Computed values

Ga₃InP₂As₂ (Pmm2), biaxially strained by -0.5% in the (001) plane; PBEsol; V/N: 22.5 Å3/atom
PtGe₃Se₃Te (P4/mmm), uniaxially strained by +2% along [110]; PET-OMAD-S (machine-learned potential); strain-induced change in total energy: 1.193 meV per atom; axial stress under uniaxial loading (tensile positive): 0.924 GPa